First-principles data

- a-Si3N4 with 4.3 NH2/nm² and 4.3 NH/nm², bis(cyclopentadienyl)dimethylhafnium adsorbed, 1.16 nm² cell: transition-state theory on HSE06-D3(BJ)//r²SCAN+rVV10 (remark: not checked against measurements; one patch of a glass that a learned potential made; the slab has a lower form) activation energy for molecular desorption from the Arrhenius equation at 250 °C 0.87 eV, decadic logarithm of the molecular desorption rate constant in s⁻¹ at 150 °C 7.3, decadic logarithm of the molecular desorption rate constant in s⁻¹ at 250 °C 9.3, decadic logarithm of the molecular desorption rate constant in s⁻¹ at 350 °C 10.6, decadic logarithm of the molecular desorption rate constant in s⁻¹ at 450 °C 11.6
- Cu(111) (clean surface), O atom (in O2; bonded to O, and to 2 Cu of the surface) of reacted O3 (split into O2 (on Cu) and O (on Cu)), coverage 1.14 per nm²: PBEsol ΔSCF on r²SCAN+rVV10 geometries (remark: other products may be lower) binding energy Eb of the oxygen 1s level with respect to the Fermi energy after calibration to one experimental line 530.71 eV
- a-Al2O3 with a surface OH coverage of 7.2 per nm², reaction O-H* + PH2(tBu) → O-PH(tBu)* + H2 (PH2(tBu) = (tert-butyl)phosphine), 1.11 nm² cell, gas at 10 Pa: transition-state theory on HSE06-D3(BJ)//r²SCAN+rVV10 (remark: r2SCAN+rVV10 missed its lab check on sticking probabilities; a lower path may exist; one patch of a glass that a learned potential made; the slab has a lower form; with estimated vibrations) log10 of the site-normalized net reaction rate in s⁻¹ at 150 °C, with competing channels neglected -19.5, log10 of the site-normalized net reaction rate in s⁻¹ at 250 °C, with competing channels neglected -16.1, log10 of the site-normalized net reaction rate in s⁻¹ at 350 °C, with competing channels neglected -13.7, log10 of the site-normalized net reaction rate in s⁻¹ at 450 °C, with competing channels neglected -12.0
- the reaction Ru(EtCp)2* → Ru(EtCp)* + (EtCp)* on Ru(10-15): harmonic transition-state theory on RPBE//rev-vdW-DF2 log10 of the reverse rate constant in s⁻¹ at 300 °C, per site at unit coverages -9.2, log10 of the reactive uptake coefficient per gas-surface collision at T = 300 °C -6.2
- gaseous SbBr2(NH2), name: amidodibromoantimony: binary-encounter-Bethe (BEB) theory on Hartree-Fock orbitals with an ωB97M-V threshold (remark: not checked against measurements) k_ion (Maxwellian electrons, kBT = 2 eV) 4.5e-16 m³/s, k_ion (Maxwellian electrons, kBT = 3 eV) 3.7e-15 m³/s, k_ion (Maxwellian electrons, kBT = 5 eV) 2.3e-14 m³/s, k_ion (Maxwellian electrons, kBT = 10 eV) 1.1e-13 m³/s
- single Ir adatom at a close-packed step of W(110): r²SCAN+rVV10 (remark: this method missed its lab check on barriers; the program warned about an electronic state; the slab's magnetism may be an artefact) downhill exchange barrier at the step, from the upper edge 1.498 eV, Ehrlich–Schwoebel barrier for exchange (step-descent saddle energy minus terrace saddle energy) 0.760 eV
- bulk LaF3 (P-3c1), etch reaction LaF3(s) + 2 PMe3(g) → LaF3(PMe3)2(g): r²SCAN+rVV10 overall reaction energy, normalized per atom removed 2.95 eV
- gaseous SiF3(NCO), name: trifluoro(isocyanato)silane: ωB97X-D3(BJ) zero-point energy EZP 0.651 eV, lowest harmonic wavenumber ν̃_min 23 cm-1, highest harmonic vibrational frequency 2416 cm-1
- CH3CH2CH3 adsorbed on Al-terminated Al3Ta(110): RPBE//rev-vdW-DF2 (remark: the same calculation in rev-vdW-DF2 missed its lab check) adsorption energy E_ads (negative = bound) 0.12 eV, formation energy relative to CH4(g) and H2(g) 1.72 eV
- wurtzite Al0.67Sc0.33N with Ga on 16.7% of the cation sites, (0001) film at -1% biaxial strain, one quasi-random Al24Sc16Ga8N48 cell: LDA (remark: not checked against measurements) open-circuit longitudinal sound velocity along the c axis 8.24 km/s
- Hf-alloyed RP Sr2TiO4 (2 Ti → Hf per 4 f.u.), lowest arrangement found, stress-free, space group P21/c: r²SCAN+rVV10 (remark: not checked against measurements) effective coordination number (ECoN) of Hf 6, maximum atomic displacement of Hf relative to its ideal position 0.00 Å, mean titanium–ligand distance 1.956 Å, shortest bond distance involving titanium 1.937 Å, effective coordination number (ECoN) of Ti 6, maximum atomic displacement of Ti relative to its ideal position 0.00 Å
- an isolated pair of neutral C and Tl atoms, lowest electronic state found, relative to the separate atoms: scalar-relativistic ωB97M-V (remark: not checked against measurements) E_int at R = 0.2 Å 7677.1 eV, E_int at R = 0.25 Å 4768.2 eV, E_int at R = 0.3 Å 3127.9 eV, E_int at R = 0.35 Å 2115.9 eV, E_int at R = 0.4 Å 1481.1 eV, E_int at R = 0.45 Å 1070.4 eV